Computed values

According to r2SCAN+D3(BJ)-ATM, a neutral copper monovacancy (site 3 of 3) in Ti4Cu3Al (#99) (periodic cell with 32 atoms) has a density of states within about 0.4 eV of the Fermi energy of 0.535 states/eV per atom.
According to r2SCAN, Mg7In (Fm-3m) (remark: doubtful) has a density of states within about 0.4 eV of the Fermi energy of 0.375 states/eV per atom.
According to PET-MAD-S 1.6 (machine-learned potential), a (100)-oriented ordered ZnS0.25Te0.75 surface (#121) (14.7 Å thick film) has a γ_surf of 0.7 J/m^2.
According to HSE06, neutral tin on the selenium site (next to 2 Ge and 1 Sn) in a sheet of Ge6SnSe8 (periodic cell with 30 atoms) has a VBM depth below vacuum of 5.2 eV.
According to r2SCAN, a neutral Sb vacancy in Ti6CSb2 (P-62m) (27-atom cell) has an average outward displacement of the defect's nearest neighbors of -0.007 Å and a maximum host-atom displacement Δr_max of 0.148 Å.
At the PBEsol level, ordered Mg0.4Zn0.6S0.8Se0.2 (#8) shows a V/N of 21 Å³ per atom.
At the PBEsol level, the (110) surface of CoCu3Al (I4mm) (7.5 Å film) shows a density of states within about 0.2 eV of the Fermi energy of 0.734 states/eV per atom, a degree of spin polarisation around EF of -45.16 % and a largest local magnetic moment (spin contribution) of 1.777 μB.
At the HISS+SOC level, the (11-20) surface of Ba2Zn2O2SeTe (P3m1) (8.4 Å film) shows a calculated min. direct gap of 3.191 eV.
At the PBEsol level, indium incorporated on the silicon sublattice (3-fold site) in Yb3Si5 (#157) (1-in-15 replacement) shows a substitution energy E_sub of 1.2 eV.
At the PBEsol level, the (10-10) surface of K2HF (R-3m) (6.7 Å film) shows a calculated band gap of 1.3 eV.
According to r2SCAN, a thin (10-11)-oriented layer of Pt2Sn5 (t ≈ 8 Å, outermost Sn atoms replaced with Ga) has a density of states within about 0.2 eV of the Fermi energy of 0.490 states/eV per atom.
At the MACE-MPA-0 (machine-learned potential) level, neutral lithium at an interstitial site in LaOH (#166) (24 atoms per supercell, pure elements as reference) shows a formation energy E_f of 0.5 eV.
At the LDA level, a two-dimensional crystal of ordered Zr0.5Ti0.5SeTe shows an E_vac − EF of 5.3 eV.
At the r2SCAN level, a neutral Ta-on-Fe antisite in Mg2FeTaO6 (R3) (40-atom cell) (remark: not the ground state) shows an average outward displacement of the defect's nearest neighbors of -0.055 Å and a maximum host-atom displacement Δr_max of 0.202 Å.
At the r2SCAN level, a (100)-oriented IrAl3 surface (#62) (10.6 Å thick film) (remark: doubtful) shows a γ_surf of 1.9 J/m^2.
At the PBEsol+DMFT level, Si substituting for P in Pb3Mn3P2TeO14 (P321) (1 in 4) (remark: not the ground state) shows a largest lasting magnetic moment of any d shell in the paramagnetic regime of 4.843 μB and a maximum instantaneous local moment of a d shell of 4.859 μB.
At the optB88-vdW level, scandium incorporated on the zirconium sublattice (6-fold site) in hexagonal ZrO (x_Sc = 16.7%) shows a density of states within about 0.4 eV of the Fermi energy of 0.305 states/eV per atom.
At the SevenNet-l3i5 (machine-learned potential) level, Cu substituting for Pt in SrPt2GaAl (I-4m2) (1 in 10) shows a substitution energy E_sub of 1.7 eV.
According to r2SCAN, stannite Ag2ZnSnS4 has a bulk modulus K of 62 GPa.
According to HSE06, neutral nickel on the platinum site in a sheet of Pt3NiO8 (periodic cell with 36 atoms) has a calculated largest energy gap near the Fermi level of 2.160 eV and a calculated energy gap between occupied and unoccupied states of 2.160 eV.
At the PBEsol level, a (10-10)-oriented CaCuIn surface (#189) (12.7 Å thick film) shows a density of states within about 0.2 eV of the Fermi energy of 0.594 states/eV per atom.
At the optPBE-vdW level, a (110)-oriented V3Mn2Co surface (#123) (8.1 Å thick film) shows a net magnetization of 0.1 μ_B/atom.
At the r2SCAN+rVV10 level, a (001)-oriented TaO2 surface (#14) (5.1 Å thick film) shows a VBM depth below vacuum of 4.9 eV.
According to HSE06, a (001)-oriented Zr2Sn surface (#62) (13.7 Å thick film) (remark: doubtful: it includes the strain energy of another functional's geometry) has a γ_surf of 1.8 J/m^2.
According to BLYP, ordered BaZn0.5Cd0.5OS (#8) (remark: doubtful: it includes the strain energy of another functional's geometry) has an energy of mixing ΔE_mix (reference states: BaCdOS and BaZnOS, both in space group P63mc) of 0.616 meV/atom.
At the HISS level, the (010) surface of Mn2TiSe4 (Cm) (8.7 Å film) (remark: doubtful: it includes the strain energy of another functional's geometry) shows a γ_surf of 0.4 J/m^2.
At the r2SCAN level, a neutral copper monovacancy in CuIn2Sn2 (#15) (30 atoms per supercell, pure elements as reference) (remark: doubtful: it includes the strain energy of another functional's geometry) shows a formation energy E_f of 0.4 eV.
At the r2SCAN+SOC level, N substituting for S in famatinite Cu3SbS4 (I-42m) (12.5% N) shows a density of states within about 0.4 eV of the Fermi energy of 0.400 states/eV per atom.
According to vdW-DF-C09, ordered Zn0.5Cd1.5TaN3 (#12) (remark: doubtful: it includes the strain energy of another functional's geometry) has a formation energy from the elements of -0.6 eV/atom.
At the PET-OMat-S (machine-learned potential) level, a (110)-oriented Ti2CrZn surface (#123) (8.7 Å thick film) shows a γ_surf of 2.0 J/m^2.
According to vdW-DF-C09, a (101)-oriented La5In3 surface (#140) (11.0 Å thick film) has a density of states within about 0.2 eV of the Fermi energy of 1.265 states/eV per atom.
According to PET-MAD-S 1.6 (machine-learned potential), neutral antimony on the palladium site (site 3 of 3) in ordered LaPd2Sb1.5As0.5 (#115) (30 atoms per supercell, pure elements as reference) has a formation energy E_f of 2.6 eV.